Computed values

HISS predicts that Zn_In near the a-HfO2/a-In2O3 interface (3.1 Å into the amorphous In2O3 from interface 1) (remark: one site in one model; shallow levels aren't counted; includes a wider rearrangement of the stack) has a stable charge state q at E_F = E_V (amorphous In2O3) of 2 e and a thermodynamically stable charge state for E_F at the a-In2O3 CBM of -1 e.